amorphous 2:1:2 indium-gallium-zinc oxide, O atom (neighbours Ga at 1.86 Å (which has 3 O), Zn at 2.12 Å (5 O), In at 2.20 Å (5 O), In at 2.20 Å (6 O); 2.69 Å from the defect) at an O vacancy (charge +1; the missing O was bonded to 2 Ga and 1 Zn; nearest metals Ga at 1.6 Å, Ga at 1.9 Å, Zn at 2.1 Å, Zn at 3.0 Å and In at 3.2 Å); r2SCAN (remark: a learned potential made the glass; this form is never the stable one in HSE06); N$_s$↑ − N$_s$↓ in the atom's PAW sphere: 0.005 electrons; p component of the local spin magnetization in the PAW sphere: 0.043 electrons
H interstitial in amorphous In-Ga-Zn-O (In:Ga:Zn = 4:2:3), N = 168 atoms, sample 2; HISS (remark: a learned potential made the glass; the activation energy is too high, to judge by measurements; the highest saddle's energy is only estimated); percolation barrier for migration, referenced to the deepest site, charge +1: 1.55 eV
ordered Sc$_{0.125}$Al$_{0.875}$N (Cm), Ti interstitial, alloy with an ordered atomic arrangement; r2SCAN (remark: this charge state isn't settled); d$_{NN}$(Ti–N) at q = 0: 2.18 Å
Si$_{44}$N$_{62}$H$_{26}$ supercell representing amorphous SiN:H with 20 at% H, one Ne atom, passing through the bottleneck of one cell (ring of 8 Si and 8 N), centred 1.87 Å from the nearest atom of the undeformed glass, tightest contact Ne to H at 2.12 Å; rev-vdW-DF2 on r2SCAN+rVV10 geometries (remark: not checked against measurements; the glass is a bond-switching model; the barrier is only a lower bound for its path; the top is approximate, as no saddle converged); activation energy for permeation, from the gas phase to the top of the easiest path through the glass: 1.28 eV; percolation barrier for diffusion through the glass, measured from the deepest site: 1.16 eV